Simulation summary

GdRu2 (P63/mmc) by revPBE+D3 => net magnetization 2.27 μB/atom; vs observed: saturation moment per atom 2.1 μB (MgZn2 type, 0 K)